DFT results

1. orthorhombic chromium monoboride: r2SCAN+SOC DOS within ~0.2 eV of EF 0.604 states/eV per atom
2. Ag2CdSiS4 (Pmn21), Co on the Cd site, 1 in every 4 substituted: GGA-PBEsol net spin magnetic moment per cell 3 Bohr magnetons, largest atomic spin magnetic moment 2.091 Bohr magnetons
3. In2Ga4Te3S3 (Cm), sheet, 2 layers: r2SCAN+D3(BJ) hole effective mass (harmonic mean over directions) 0.284 m_e
4. MgZr2Mo (P4/mmm): GAM DOS within ~0.4 eV of EF 0.976 states/eV per atom
5. Hf2TiIrO8, (010)-oriented slab, ~10 Å thick ({110} of the parent tetragonal lattice), outermost O replaced by S: HSE (remark: doubtful) WF 5.84 eV
6. Al8P6AsSb (Amm2), neutral Al vacancy (next to 4 P), supercell size: 32 atoms: GGA-PBEsol average displacement of first-nearest-neighbor atoms away from the defect site -0.080 Å, greatest distance moved by any host atom 0.122 Å
7. Ag4Cu (10-11) surface (R-3m), 9.8 Å thick: r²SCAN DOS within ~0.2 eV of EF 0.260 states/eV per atom
8. CrPtPd6 (P4/mmm), neutral Pd vacancy (site 2 of 2), 32-atom simulation cell, with respect to the elemental phases: HSE (remark: doubtful: it includes the strain energy of another functional's geometry) formation energy E_f 1.11 eV
9. NbCoNiAl (110) surface (F-43m), 4.2 Å thick: PBEsol+SOC magnetization M 0.17 μB per atom
10. Ga4AlSb5 (I-4m2), Se on the Sb site (site 1 of 3), 1 in every 15 substituted: r²SCAN ΔE_sub 0.08 eV
11. Mg2Zn3Se4Te (R3m): GGA-PBEsol (remark: without LO-TO splitting) highest Γ-point phonon frequency 334 cm^-1
12. Sc7As2Te2 (Imm2): r²SCAN (remark: doubtful: the average over energy may be far from the value at the Fermi level itself, and can even change the other way) DOS within ~0.4 eV of EF 0.864 states/eV per atom